Calculated properties

The reaction GeCl4(g) + H* → GeCl3* + HCl(g) (exchange with a surface group; the two bonds swap partners) at a surface Ge atom next to Ge on H/Si(001)-(2×1) surface (A_cell = 2.36 nm²) was studied in r2SCAN+rVV10, where its length of the new Ge-Ge bond in the product equals 2.43 Å.